First-principles data

Compound	Symmetry	System	Method	Result
orthorhombic PbGe9	Imm2	-1.5% uniaxial deformation along [100]	DFT (PBE)	cell volume per atom 25 A^3/atom
hexagonal ordered Sc5Ge1.5Si1.5	P-62m	-	MACE-MPA-0 (machine-learned potential)	Hill shear modulus 64.76 GPa; polycrystalline Young's modulus (Hill) 152.2 GPa; elastic constant C11 185.8 GPa; elastic constant C12 41.83 GPa; elastic constant C13 31.62 GPa; elastic constant C33 131.7 GPa
tetragonal BaLaMn2Sb4	I4mm	-	DFT (PBE)	ΔEf -0.6 eV/atom
orthorhombic TiVO4	Cmmm	-	r2SCAN meta-GGA	net magnetic moment μ 0.2 μB/atom